Computed values

DFT-PBEsol gives a neutral Ag-on-Sc antisite in Sc2Ag2SnS6 (C2/m) (33-atom cell, from the pure elements) a formation energy E_f of 5.33 eV. r²SCAN+rVV10 gives the (100) surface of Pd3AsSe (C2/m) (15.3 Å film) a work function of 4.85 eV.